First-principles data

With r²SCAN, we obtain for a neutral Ir-site vacancy in tetragonal Al₃CoIr₂ [P4/mmm] (24-atom cell, μ_i = μ_i(pure element)) a defect formation energy of 2.2 eV.

With GGA-PBEsol, we obtain for a neutral Fe-site vacancy in tetragonal Al₃PtFe₂ [P4/mmm] (24-atom cell, μ_i = μ_i(pure element)) a defect formation energy of 1.0 eV.